1. short-circuited Mo(110)/ZrO2(001)/Mo(110) capacitor with a polar Pca2_1 film, 8 cation planes thick, bcc Mo strained to fit the film, abrupt single-domain model, polarization counted from cubic fluorite, with 1 O added for each outermost cation at its top interface, polarized away from the top interface: LDA on r2SCAN+rVV10 geometries (remark: the same calculation in HSE06 missed its lab check) φ_Bn at the interface where P points from the electrode into the film 1.35 eV, Schottky barrier for electrons Φ_Bn (P toward the contact) 1.11 eV, hole Schottky barrier height with polarization pointing away from the interface 2.45 eV, hole SBH at the interface on the head side of the polarization vector 2.69 eV
2. zero-bias junction of w-Al0.67Sc0.33N(0001) with Ti-terminated TiN(111) on both sides, 8 cation planes thick, ordered alloy with zigzag chains of the rarer cation, rock-salt TiN strained to fit the film, single domain, with Ga in place of all the outermost cations at its top interface, polarized away from the top interface: r2SCAN+rVV10 (remark: the same calculation in HSE06 missed its lab check; the electrode is strained by up to 5.6%; an interface reacted; carriers spilled into the film in r2SCAN+rVV10, so barriers and fields reflect a pinned band edge, not the interface) φ_Bn at the interface where P points from the electrode into the film -0.76 eV, Schottky barrier for electrons Φ_Bn (P toward the contact) 1.87 eV, hole Schottky barrier height with polarization pointing away from the interface 4.36 eV, hole SBH at the interface on the head side of the polarization vector 1.73 eV
3. short-circuited W(110)/Hf0.5Zr0.5O2(001)/W(110) capacitor with a polar Pca2_1 film, film 8 cation planes thick, ordered alloying, bcc W at the film's in-plane lattice constant, sharp monodomain, cubic fluorite reference for P, Mo monolayer substituting the top electrode's film-side first plane, polarization pointing from the bottom interface toward the top: r2SCAN+rVV10 (remark: the same calculation in HSE06 missed its lab check) φ_Bn at the interface where P points from the electrode into the film 1.52 eV, Schottky barrier for electrons Φ_Bn (P toward the contact) 1.61 eV, hole Schottky barrier height with polarization pointing away from the interface 3.10 eV, hole SBH at the interface on the head side of the polarization vector 3.01 eV
4. short-circuited Ir(111)/Hf0.5Zr0.5O2(111)/Ir(111) capacitor with the film in the ferroelectric Pca2_1 phase, 6 cation planes thick, ordered alloy, fcc Ir strained to fit the film, abrupt single-domain model, polarization counted from cubic fluorite, with 1/2 N added for each outermost cation at its top interface, polarized away from the top interface: PBEsol with a finer k-mesh on r2SCAN+rVV10 geometries (remark: the same calculation in HSE06 missed its lab check) φ_Bn at the interface where P points from the electrode into the film 2.46 eV, Schottky barrier for electrons Φ_Bn (P toward the contact) 2.01 eV, hole Schottky barrier height with polarization pointing away from the interface 1.55 eV, hole SBH at the interface on the head side of the polarization vector 2.00 eV
5. zero-bias junction of w-ZnO(0001) with N-terminated VN(111) on both sides, t_FE = 8 cation layers, VN (rock salt) strained to the FE, abrupt interfaces, single domain: HSE06 band edges on the r2SCAN+rVV10 line-up (remark: this method missed its lab check; an electrode reconstructed; a band edge is near the Fermi level in r2SCAN+rVV10, so carriers may spill into the film) φ_Bn at the interface where P points from the electrode into the film 1.54 eV, Schottky barrier for electrons Φ_Bn (P toward the contact) 0.80 eV, hole Schottky barrier height with polarization pointing away from the interface 1.02 eV, hole SBH at the interface on the head side of the polarization vector 1.76 eV
6. WZ ZnO(0001) between N-terminated MoN(0001) plates with no voltage across them, single-domain film of 8 cation layers, abrupt interfaces, NiAs-type MoN coherently strained to the film: HSE06 band edges on the r2SCAN+rVV10 line-up (remark: this method missed its lab check; an electrode reconstructed; carriers spilled into the film in r2SCAN+rVV10, so barriers and fields reflect a pinned band edge, not the interface) φ_Bn at the interface where P points from the electrode into the film 1.86 eV, Schottky barrier for electrons Φ_Bn (P toward the contact) 1.36 eV, hole Schottky barrier height with polarization pointing away from the interface 0.70 eV, hole SBH at the interface on the head side of the polarization vector 1.20 eV
7. short-circuited Rh(111)/Hf0.5Zr0.5O2(111)/Rh(111) capacitor with the film in the ferroelectric Pca2_1 phase, 6 cation planes thick, ordered alloy, fcc Rh strained to fit the film, abrupt single-domain model, polarization counted from cubic fluorite, with 1 O added for each outermost cation at its top interface, polarized away from the top interface: LDA on r2SCAN+rVV10 geometries (remark: the same calculation in HSE06 missed its lab check) φ_Bn at the interface where P points from the electrode into the film 2.37 eV, Schottky barrier for electrons Φ_Bn (P toward the contact) 1.84 eV, hole Schottky barrier height with polarization pointing away from the interface 1.53 eV, hole SBH at the interface on the head side of the polarization vector 2.06 eV
8. a shorted capacitor of polar (Pca21) Hf0.5Zr0.5O2 (001) between Ti-ended TiN(111) electrodes, 8 cation planes thick, ordered alloy, rock-salt TiN strained to fit the film, abrupt single-domain model, polarization counted from cubic fluorite, with Al in place of the metal of the electrode's first plane at its top interface, polarized away from the top interface: PBEsol on r2SCAN+rVV10 geometries (remark: the same calculation in HSE06 missed its lab check; the film became distorted at an interface) φ_Bn at the interface where P points from the electrode into the film 0.66 eV, Schottky barrier for electrons Φ_Bn (P toward the contact) 0.31 eV, hole Schottky barrier height with polarization pointing away from the interface 3.35 eV, hole SBH at the interface on the head side of the polarization vector 3.70 eV